First-principles data

Compound & Space group & experimental value & Theory & Remark & Formation energy [eV/atom] \\
\hline
Ir$_2$Al$_2$Ge & P-3m1, no. 164 & - & MACE-MPA-0 (machine-learned potential) & - & -0.59 \\
CdPbF6 & R-3 & - & r2SCAN meta-GGA & - & -2.11 \\
Rb$_2$CaZnF$_6$ & Fm-3m, no. 225 & - & PBEsol+D3 & - & -3.07 \\
HfSeH$_2$ & R-3m, no. 166 & - & SCAN+rVV10 & - & -0.83 \\
YFI$_2$ & P6$_3$/mmc, no. 194 & - & r2SCAN+D3(BJ) & - & -2.76 \\
TiTaCu2 & P2/m & - & GGA-PBEsol & - & 0.18 \\
Se$_2$F & C2/m, no. 12 & - & r2SCAN+D3(BJ) & - & -0.56 \\
W2B & I4/mcm & formation enthalpy -87 kJ/mol (single crystal) & r2SCAN meta-GGA & - & -0.27 \\
Bi$_2$Sb$_4$O$_8$S & P-1, no. 2 & - & SevenNet-0 (machine-learned potential) & - & -1.21 \\
NaBiSSe & R3m, no. 160 & - & DFT-LDA & doubtful: it includes the strain energy of another functional's geometry & -0.77 \\
Cs$_2$SnHgCl$_6$ & R-3, no. 148 & - & r2SCAN meta-GGA & - & -1.54 \\
Ag2CuRu & P4mm & - & SCAN+rVV10 & - & 0.34 \\
BaCdCu & P-6m2, no. 187 & - & GGA-PBEsol & - & -0.09 \\
BAl$_3$N$_2$P$_2$ & P3m1, no. 156 & - & r2SCAN+SOC & - & -0.39 \\
ZrTiTa$_2$Nb$_4$Ge$_4$ & I4mm, no. 107 & - & r2SCAN-L & - & -0.42 \\
CrCoPt2 & P4/mmm & - & GGA-PBEsol & doubtful & -0.17 \\
Ga$_2$Se$_5$ & I4/m, no. 87 & - & AM05 & - & -0.39 \\
GeSnSTe & C2/m & - & r2SCAN meta-GGA & - & -0.18 \\
Sn3C & R-3m & - & PET-OMat-S (machine-learned potential) & - & 0.65 \\
alpha-ZrSi & Pnma & formation enthalpy -37 kcal/mol (FeB type, 298 K) & r2SCAN+rVV10 & - & -1.01 \\
HfCu$_2$Al & P6$_3$/mmc, no. 194 & - & SevenNet-0 (machine-learned potential) & - & -0.34 \\
MnCu$_4$In & F-43m, no. 216 & - & HSE06 hybrid DFT & - & -0.09 \\
NaGaSe$_2$S & Cm, no. 8 & - & r2SCAN meta-GGA & - & -0.59 \\
W$_2$Cr$_3$Mo & Amm2, no. 38 & - & rev-vdW-DF2 & doubtful: it includes the strain energy of another functional's geometry & 0.08 \\